r²SCAN run on AcPtP (space group P63/mmc) finished: closest Pt–P contact distance = 2.48 Å, closest Ac–Pt contact distance = 3.28 Å
r2SCAN+U+rVV10 run on FeSO3·3H2O (space group P21/c) finished: closest H–O contact distance = 0.97 Å, closest S–O contact distance = 1.52 Å, closest Fe–O contact distance = 2.05 Å
r²SCAN run on Ru3Si (space group P4/mmm) finished: closest Ru–Si contact distance = 2.46 Å, NN Ru–Ru separation = 2.71 Å
r²SCAN run on Zr2Pd9Sb (space group P4/mmm) finished: closest Zr–Pd contact distance = 2.80 Å, NN Pd–Pd separation = 2.81 Å, closest Pd–Sb contact distance = 2.83 Å
r²SCAN run on CuZn2F6 (space group P21/c) finished: closest Cu–F contact distance = 1.89 Å, closest Zn–F contact distance = 1.95 Å
r²SCAN run on PuO(CO3) (space group P63/mmc) finished: closest C–O contact distance = 1.28 Å, closest Pu–O contact distance = 2.06 Å
r²SCAN run on Zr6Rh5Ir (space group Immm) finished: closest Zr–Rh contact distance = 2.73 Å, closest Zr–Ir contact distance = 2.81 Å
r²SCAN run on ScHf4P5 (space group R-3m) finished: closest Hf–P contact distance = 2.59 Å, closest Sc–P contact distance = 2.64 Å